Simulation summary

Formula  Space group  System  Theory  Remark  Result  observed
monoclinic BiCuTe  C2/c, No. 15  keeping the AuBiTe lattice  HSE12  -  calculated smallest direct gap 0.806 eV  -
monoclinic Au$_3$Cu$_2$La$_2$  C2/m, No. 12  -  r2SCAN  -  reflectance R at λ = 589 nm 55.58 %; RI at 589 nm 2.553; k at 589 nm 3.219; RI at 193 nm 1.341; k at 193 nm 1.897  -
monoclinic C$_7$H$_5$IO$_2$  P2$_1$, No. 4  under 3 GPa  r2SCAN+rVV10+SOC  doubtful  CBM effective mass 2.05 m₀  -
CoNi4Fe3  I4/mmm  -  rev-vdW-DF2  doubtful: it includes the strain energy of another functional's geometry  formation enthalpy -0.05 eV per atom  -
spinel CoCr2O4  Fd-3m  -  PBEsol  not the ground state  formation enthalpy -1.61 eV per atom  formation enthalpy -1432.2 kJ/mol, or -2.1205 eV/atom (spinel, 298 K)
monoclinic ZrNaPO$_5$  C2/c, No. 15  -  LDA  -  CBM effective mass 1.40 m₀  -
monoclinic ordered SnS$_{1.5}$Se$_{0.5}$  Cm, No. 8  -  LDA (VWN)  -  calculated bandgap 0.94 eV  -
monoclinic SnV$_2$WS$_8$  P2/m, No. 10  -  HISS  -  magnetic moment 0.33 μB per atom  -
trigonal Zn$_3$Pb$_3$S$_2$Se$_4$  P3m1, No. 156  keeping the Hg$_3$Zn$_3$S$_2$Se$_4$ lattice  SCAN0  -  calculated bandgap 1.89 eV  -
trigonal MnTiHfPb$_3$O$_9$  P3m1, No. 156  -  HSE06  -  magnetic moment 0.20 μB per atom  -
wolframite-type gallium orthoniobate  -  -  TPSS  -  CBM effective mass 1.05 m₀  -
triclinic CdZn$_5$B$_2$P$_2$O$_{14}$  P1, No. 1  -  PBEsol  -  orientationally averaged effective hole mass (harmonic average) 1.903 m₀  -